Calculated properties

r2SCAN+rVV10 predicts that bismuth substituting for germanium (site 4 of 5) in monoclinic ordered Si0.5Ge0.5 [Cm, no. 8] (doped with 4% bismuth) has a theoretical largest spacing between adjacent energy levels near the Fermi level of 0.507 eV and a theoretical HOMO-LUMO gap of 0.000 eV. Measurements on Si0.5Ge0.5 (alloy, amorphous) find an optical gap of 1.45 eV (film, hydrogenated a-Si,Ge:H, about 50 at.% Ge, glow discharge, Tauc plot).
HSE06@PBE gives the (11-20) w-boron nitride surface (7.7 Å slab) a theoretical bandgap of 5.4 eV. When bulk BN (hexagonal, P63/mmc) is measured, the band gap is 5.97 eV (single crystal).
PBEsol gives a neutral Ni-on-Mn antisite in MnCo4Ni3 [P-4m2] (32-atom cell) an average outward displacement of the defect's nearest neighbors of -0.020 angstrom and a maximum atomic displacement in the host lattice of 0.028 angstrom.
vdW-DF-cx predicts that a sheet of VNbSe4 [P2/m] (1 layer) (remark: doubtful: it includes the strain energy of another functional's geometry) has a ΔEf of -0.7 eV atom⁻¹.
PBE gives the (100) tetragonal PdAuCu2Sn2 surface [I4mm, no. 107] (6.0 Å slab) an electronic density of states near the Fermi level (within about 0.2 eV) of 0.407 states/eV per atom.
r2SCAN+D3(BJ) predicts that a neutral zirconium vacancy (next to 2 S and 4 Se) in monoclinic ordered ZrS0.5Se1.5 [Cm, no. 8] (cell size N_atoms = 36) (remark: doubtful: the cell, or its vacuum, may be too small for this result) has an average outward displacement of the defect's nearest neighbors of 0.213 angstrom and a maximum atomic displacement in the host lattice of 0.974 angstrom.
PBEsol gives a slab model of the (111) surface of cadmium (≈13-Å-thick layer) a work function of 4.2 eV.
PBE+D3(BJ) predicts that a neutral sulfur vacancy in hexagonal TaMoS2Se2 [P-6m2, no. 187] (supercell size: 24 atoms, reference: pure elements) has a formation enthalpy of 3.2 eV.